[PBE] Nb2AsP (space group #44), C_As, 1 in 9: ΔE_sub = 2.2 eV
[MACE-MPA-0 (machine-learned potential)] Mg2Cd2STe3 (space group Pmm2), Ga substituting for Cd (next to 4 Te), 1 in 8: ΔE_sub = 0.5 eV